Simulation summary

1. isolated system of one neutral molybdenum atom and one neutral mercury atom, spin-polarized (unrestricted), lowest state found: scalar-relativistic r2SCAN ⟨S²⟩ value at R = 0.4 Å 6.02, ⟨S²⟩ value at R = 0.45 Å 6.00, ⟨S²⟩ value at R = 0.5 Å 2.06, ⟨S²⟩ value at R = 0.6 Å 2.02, ⟨S²⟩ value at R = 0.7 Å 2.02, ⟨S²⟩ value at R = 0.8 Å 2.04